Simulation summary

Within r2SCAN+rVV10, Y4Sb3S in Cmmm, no. 65 is found to have an electronic density of states N(EF) with SO coupling of 0.24 per eV per atom. Rh2SnSb in Pmc2_1, no. 26 was studied in r2SCAN, where its electronic density of states N(EF) with SO coupling equals 0.18 per eV per atom. Th3PaSe4 in I4/mmm, no. 139 was studied in r2SCAN+rVV10, where its electronic density of states N(EF) with SO coupling equals 0.85 per eV per atom. Within r2SCAN, L21 Au2HfIn is found to have an electronic density of states N(EF) with SO coupling of 0.28 per eV per atom. Within r2SCAN, NbW2Ir3 in P4/mmm, no. 123 is found to have an electronic density of states N(EF) with SO coupling of 0.55 per eV per atom and a SOC-corrected cohesive energy of 7.17 eV atom⁻¹. Ca8Au2In in C2/m was studied in r2SCAN, where its electronic density of states N(EF) with SO coupling equals 0.59 per eV per atom. CeTh3N4 in Cmmm, no. 65 was studied in r2SCAN, where its electronic density of states N(EF) with SO coupling equals 0.47 per eV per atom. La8CoRh2Ir in P2/m was studied in r2SCAN, where its electronic density of states N(EF) with SO coupling equals 0.81 per eV per atom and its SOC-corrected cohesive energy equals 4.81 eV atom⁻¹. Mg3Pt2 in C2/m, no. 12 was studied in r2SCAN, where its electronic density of states N(EF) with SO coupling equals 0.31 per eV per atom and its SOC-corrected cohesive energy equals 3.82 eV atom⁻¹. Within r2SCAN, TiNbAu6 in C2/m, no. 12 is found to have an electronic density of states N(EF) with SO coupling of 0.51 per eV per atom. PtNb4S8 in P63/mmc was studied in r2SCAN, where its electronic density of states N(EF) with SO coupling equals 0.43 per eV per atom and its SOC-corrected cohesive energy equals 5.29 eV atom⁻¹. YMg2Au4In in R-3m, no. 166 was studied in r2SCAN, where its electronic density of states N(EF) with SO coupling equals 0.36 per eV per atom. Ti2Te in Pnnm was studied in r2SCAN, where its electronic density of states N(EF) with SO coupling equals 0.64 per eV per atom. Within r2SCAN, ordered Hf0.5Ti0.5Au3 in Pmm2, no. 25 is found to have an electronic density of states N(EF) with SO coupling of 0.39 per eV per atom. PdAu6In in Amm2 was studied in r2SCAN, where its electronic density of states N(EF) with SO coupling equals 0.34 per eV per atom. CaScAu2Si2 in P-6m2, no. 187 was studied in r2SCAN, where its electronic density of states N(EF) with SO coupling equals 0.42 per eV per atom. Nb8W2Mo in C2/m, no. 12 was studied in r2SCAN, where its electronic density of states N(EF) with SO coupling equals 0.93 per eV per atom. Ba3Th2NpN6 in C2/m was studied in r2SCAN, where its electronic density of states N(EF) with SO coupling equals 0.22 per eV per atom. Sc2PtGe2 in P4/mbm, no. 127 was studied in r2SCAN, where its electronic density of states N(EF) with SO coupling equals 0.40 per eV per atom. Within r2SCAN+rVV10, NaTl3Pa2S6 in C2/m, no. 12 is found to have an electronic density of states N(EF) with SO coupling of 0.44 per eV per atom. Ag4Au4Ge in I4/mmm was studied in r2SCAN, where its electronic density of states N(EF) with SO coupling equals 0.27 per eV per atom. Within r2SCAN, Nb2IrSi2 in P4/mbm, no. 127 is found to have an electronic density of states N(EF) with SO coupling of 0.87 per eV per atom and a SOC-corrected cohesive energy of 6.40 eV atom⁻¹. ScCu2Au8 in C2/m was studied in r2SCAN, where its electronic density of states N(EF) with SO coupling equals 0.29 per eV per atom. LaAuSnS in R-3m, no. 166 was studied in r2SCAN+rVV10, where its electronic density of states N(EF) with SO coupling equals 0.30 per eV per atom. Sr5LaTe6 in C2/m, no. 12 was studied in r2SCAN+rVV10, where its electronic density of states N(EF) with SO coupling equals 0.25 per eV per atom. Within r2SCAN, MgIr4Al3 in P4/mmm, no. 123 is found to have an electronic density of states N(EF) with SO coupling of 0.14 per eV per atom and a SOC-corrected cohesive energy of 5.68 eV atom⁻¹. MgTaPt2 in Pmm2 was studied in r2SCAN, where its electronic density of states N(EF) with SO coupling equals 0.54 per eV per atom and its SOC-corrected cohesive energy equals 5.63 eV atom⁻¹. Within r2SCAN, Sr2Pt7O18 in P-1, no. 2 is found to have an electronic density of states N(EF) with SO coupling of 0.26 per eV per atom. CsAu3Ga2 in Pnma was studied in r2SCAN, where its electronic density of states N(EF) with SO coupling equals 0.34 per eV per atom. Within r2SCAN, Sc3Pd2Pt in P4/mmm, no. 123 is found to have an electronic density of states N(EF) with SO coupling of 0.58 per eV per atom. Within r2SCAN, In6SnBi in P4/mmm, no. 123 is found to have an electronic density of states N(EF) with SO coupling of 0.47 per eV per atom. Within r2SCAN, CaIrPtAl2 in P4/nmm, no. 129 is found to have an electronic density of states N(EF) with SO coupling of 0.35 per eV per atom and a SOC-corrected cohesive energy of 5.14 eV atom⁻¹.